Computed values

monoclinic Hf₃ZrPd₄Ge₄ (Cm), ε_[100] = -1%, uniaxial | hybrid DFT (HSE06) | density of states within about 0.4 eV of the Fermi energy 0.200 states/eV per atom
monoclinic Ti₂WCr₂Mo (C2/m) | DFT (PBEsol) | calculated band gap 0.0 eV
tetragonal HfMo₇ (P4/mmm) | DFT (r2SCAN) | density of states within about 0.2 eV of the Fermi energy 0.492 states/eV per atom
monoclinic Mn₆ZnSn (Pm), at a pressure of 8 GPa | hybrid DFT (HSE06) (remark: doubtful: the cells may be in different spin or electronic states, so their differences needn't come from the stated change) | net magnetization 0.0 μB/atom